Calculated properties

bare Cu(111), surface Cu atom (bonded to 9 Cu, and to Si of the adsorbate; level with the adsorbate-free surface's top heavy atom; one of 2 alike) beside intact adsorbed SiH3, coverage 1.14 per nm² by PBEsol ΔSCF on r²SCAN+rVV10 geometries (remark: its lab check passed, but had no case like this) → core-level Cu 2p3/2 binding energy (from the Fermi level, calibrated to one measured line) 932.84 eV, core-level Cu 2p3/2 binding-energy shift (relative to the substrate's own line) 0.03 eV
the gas-phase reaction AlMe(OH)2 → AlMe(OH) + OH by CCSD(T)//PBE0-D3(BJ) (remark: not checked against measurements) → bond dissociation enthalpy at 298 K 543.2 kJ/mol
freestanding Ga2O3 membrane with (100) faces and 6 cation layers, taken from the β polymorph (C2/m), indexed on a 12.2 × 3.0 × 5.8 Å cell, 2×1 cell, with 2 × (O replaced by 2 F) on each face per 35 Å² cell by LDA on r²SCAN+rVV10 geometries (remark: not checked against measurements) → surface energy (mean of both faces, relative to the crystal and free HF and H2O at 0 K) 0.1 J/m², energy relative to the bulk β (C2/m) phase and free HF and H2O at 0 K 25.9 meV per cation, energy change from the bare film (per O replaced by 2 F, taking up HF and giving off H2O, negative if favorable) -0.699 eV, magnitude of the difference between its faces' vacuum levels 0.00 eV
N adatom on Al/Sc-terminated Al3Sc(111) by r²SCAN+rVV10//rev-vdW-DF2 (remark: the same calculation in rev-vdW-DF2 missed its lab check) → formation energy (against NH3(g) and H2(g)) -0.25 eV
gas-phase reaction Mg(OEt)2 → MgH(OEt) + MeCHO by ωB97M(2)//PBE0-D3(BJ) (remark: not checked against measurements) → reaction enthalpy at 298 K 162.7 kJ/mol
clean Ru(0001), reaction [C5H14NSi]* + Ta(NMe2)5 → NMe2* + [C5H14NSi]Ta(NMe2)4* (Ta(NMe2)5 = pentakis(dimethylamido)tantalum) at a full inhibitor layer of (dimethylamino)trimethylsilane (bound by SiMe3(NMe2) → SiC5H14N* + ½ H2; 1.9 per nm²), cell footprint 1.57 nm², gas pressure set to 10 Pa by transition-state theory on r²SCAN+rVV10 (remark: not checked against measurements; from a constrained structure, not a true saddle; the final products' energy is unknown; with estimated vibrations) → log10 of the net rate per site in s⁻¹, ignoring competing reactions (150 °C) -36.0, log10 of the net rate per site in s⁻¹, ignoring competing reactions (250 °C) -30.4, log10 of the net rate per site in s⁻¹, ignoring competing reactions (350 °C) -26.6
(Zn, Ti)-codoped Al0.67Sc0.33N in the rocksalt structure (4.17% and 4.17% of cation sites, respectively), zero pressure, one Al28Sc16Ti2Zn2N48 SQS by PBEsol (remark: not checked against measurements) → lattice constant a 4.228 Å
originally adsorbate-free Ge(100) with buckled dimer rows in p(2×2) order, with 1.6 O nm⁻² added by adsorption, 1.28 nm² supercell by rev-vdW-DF2//r²SCAN+rVV10 (remark: a rebuilt layer, which a real surface needn't reach; r2SCAN+rVV10 missed its lab check on level shifts) → shift of the vacuum level from the unmodified surface (against the potential deep in the slab) 0.21 eV
vapor-phase elimination of atomic I from HfCl2I to give HfCl2 by CCSD(T)//ωB97X-D3(BJ) (remark: not checked against measurements; includes a large, rough spin-orbit shift; spin-contaminated) → bond dissociation energy at 0 K 3.56 eV
NMe3 adsorbed on a free monolayer of MoS2, associative (non-dissociative) adsorption at 0.72 nm⁻² by rev-vdW-DF2//r²SCAN+rVV10 (remark: not checked against measurements) → adsorption energy (negative if bound) -0.47 eV
a-HfO2 with a surface OH coverage of 6.7 per nm², tetrakis(dimethylamido)hafnium adsorbed on a full inhibitor layer of bis(dimethylamino)dimethylsilane (bound by SiMe2(NMe2)2 + H* → SiC4H12N* + C2H7N; 1.7 per nm²), surface cell area 1.19 nm² by rev-vdW-DF2//r²SCAN+rVV10 (remark: not checked against measurements; one patch of a glass that a learned potential made) → molecular adsorption energy (negative if bound) -0.74 eV
the gas-phase ion-pair formation e⁻ + H2S → SH⁺ + H⁻ + e⁻ by PBE0-D3(BJ)//ωB97X-D3(BJ) (remark: not checked against measurements) → thermochemical threshold energy at 0 K 13.52 eV